First-principles data

WBr₂F₃···HF precursor complex on the gas-phase protolysis pathway to WBrF₄ + HBr, doublet state by r2SCAN-D4//ωB97X-D3(BJ) (remark: not checked against measurements; strong spin-orbit coupling is left out) → enthalpy at 298 K relative to the separated reactants -49.1 kJ/mol
reaction PtO(MeCp)* → Pt(MeCp)* + O* on Pt(111) by rev-vdW-DF2 (remark: this method puts whole depositions too far uphill; an adsorbate's ring lies on the surface, and has nearly left its metal) → reaction energy (each species adsorbed separately) -0.35 eV
amorphous In-Ga-Zn oxide (In:Ga:Zn = 1:3:6), Ga atom (bonded to 4 O; 3.95 Å from the defect) at interstitial H (charge -1; as H on metal; nearest metals Zn at 1.7 Å, Zn at 1.9 Å, Zn at 2.0 Å, Zn at 3.1 Å and Zn at 3.4 Å) by r2SCAN (remark: such values missed their lab check; a learned potential made the glass; usually not the lowest form at this charge; includes a lasting rearrangement of the glass; the sign means little, as η is near 1) → quadrupole coupling C_Q of ⁷¹Ga 13.6 MHz, field-gradient asymmetry η 0.99
Mo₃Al [Pm3̄n, No. 223], vacancy-assisted chromium migration, occupying the Mo lattice site, associated with a missing Mo atom by r2SCAN → Bader charge of Cr (at the transition state) 0.06 e, magnetic moment of Cr (at the transition state) 1.04 μB, relaxation volume (at the transition state) -4.6 Å³, shortest Cr-Mo distance (at the transition state) 2.41 Å, shortest Cr-Al distance (at the transition state) 2.64 Å